Computed values

Task: estimate the PBE0-D3(BJ)//ωB97X-D3(BJ) result for the gas-phase reaction Hf(MeCp)2(CH3)2 + Si(OH)2(OSiH3)2 → Hf(OSi(OH)(OSiH3)2)(MeCp)2(CH3) + CH4 (second reactant: a molecular model of a geminal silanol; surface modeled: silica) (remark: not checked against measurements).
Answer: activation enthalpy at 298 K (from separated reactants, singlet path) -4.7 kJ/mol